First-principles data

crystal & case & theory & remark & result \\
\hline
rearranged form of amorphous Al2O3 with OH, then modified (added HF: 3.6 per nm²) & recoil ejection of AlF from the surface, kick along the outward normal to the group AlF as a whole with ligands that it shared with its neighbours, which has 5 Al-O and 1 F-Al bonds to the surface and whose Al lies 3.63 Å below the highest atom, 1.11 nm² cell at 0 K, one trajectory after a recoil of 24.94 eV, the departing fragment being the kicked atoms with any ligands that hung on them, less any that have broken away & r2SCAN molecular dynamics & a learned potential made the glass & kinetic energy associated with the fragment's normal velocity at 5.34 fs 22.38 eV; kinetic energy associated with the fragment's normal velocity at 11.06 fs 18.06 eV; kinetic energy associated with the fragment's normal velocity at 17.29 fs 14.52 eV; kinetic energy associated with the fragment's normal velocity at 24.1 fs 11.55 eV; kinetic energy associated with the fragment's normal velocity at 31.44 fs 8.68 eV; kinetic energy associated with the fragment's normal velocity at 40.92 fs 5.48 eV \\
amorphous HfO2 with 6.7 OH per nm², then modified (OH replaced by Cl: 0.8 per nm²) & recoil ejection of HfCl from the surface, kick along the outward normal to the group HfCl as a whole, which has 6 Hf-O bonds to the surface and whose Hf lies 2.19 Å below the highest atom, 1.19 nm² cell at 0 K, one trajectory after a recoil of 14.72 eV, the departing fragment being the kicked atoms with any ligands that hung on them, less any that have broken away & r2SCAN molecular dynamics & may be off, as the trajectory didn't conserve energy well; a learned potential made the glass & kinetic energy associated with the fragment's normal velocity at 148.58 fs 2.20 eV; kinetic energy associated with the fragment's normal velocity at 185.18 fs 2.31 eV; kinetic energy associated with the fragment's normal velocity at 217.18 fs 2.71 eV; kinetic energy associated with the fragment's normal velocity at 251.39 fs 2.40 eV; kinetic energy associated with the fragment's normal velocity at 287.3 fs 1.61 eV \\
Si0.5Ge0.5(100), with OH on each dimer's Si and H on its Ge, on alternate sides of the row & recoil ejection of GeH from the surface, kick along the outward normal to the group GeH as a whole, which has 1 Ge-Ge and 2 Ge-Si bonds to the surface and whose Ge lies 2.12 Å below the highest atom, 1.22 nm² cell at 0 K, one trajectory after a recoil of 8.166 eV, the departing fragment being the kicked atoms with any ligands that hung on them, less any that have broken away & r2SCAN molecular dynamics & - & kinetic energy associated with the fragment's normal velocity at 11.8 fs 7.22 eV; kinetic energy associated with the fragment's normal velocity at 23.8 fs 5.36 eV; kinetic energy associated with the fragment's normal velocity at 38.8 fs 3.33 eV; kinetic energy associated with the fragment's normal velocity at 57.32 fs 2.01 eV; kinetic energy associated with the fragment's normal velocity at 82.86 fs 1.21 eV; kinetic energy associated with the fragment's normal velocity at 112.17 fs 1.07 eV \\